Computed values

clean Cu(111) vs. amorphous SiO2 with 4.1 OH/nm², initial uptake of bis(cyclopentadienyl)dihydridomolybdenum with no inhibitor, precursor pressure at the surface 10 Pa | transition-state theory on optB88-vdW//r²SCAN+rVV10 (no better than guessing on published processes) (remark: r2SCAN+rVV10 missed its lab check on sticking probabilities; first steps on ideal surfaces, not a film's selectivity; one patch of a glass that a learned potential made; the slab has a lower form; this approach missed its lab check on selectivity; uptake on Cu(111) may be too high; uptake on SiO2 may be too high) | log10 of the uptake rate on Cu(111) over that on SiO2 (350 °C) 3.3